Calculated properties

1. monoclinic K3Pa2NpSe6 [C2/m]: r²SCAN+rVV10 formation enthalpy -1.64 eV per atom
2. monoclinic ordered RuSb1.5P0.5 [Pm]: r2SCAN formation enthalpy -0.30 eV per atom
3. trigonal LaMg3Al8 [P3m1]: r2SCAN formation enthalpy -0.14 eV per atom
4. orthorhombic K2CuBr2Cl2 [Fmmm]: r²SCAN+U+rVV10 formation enthalpy -1.46 eV per atom
5. tetragonal LaAcCr2O8 [I-4m2]: r²SCAN+U formation enthalpy -2.78 eV per atom
6. orthorhombic NaHgAsO4 [Cmcm]: r2SCAN formation enthalpy -1.33 eV per atom
7. rhombohedral Rb2PbP2S6 [R-3m]: r²SCAN+rVV10 formation enthalpy -0.79 eV per atom
8. tetragonal CrMn2Pt [I4/mmm]: r2SCAN formation enthalpy -0.44 eV per atom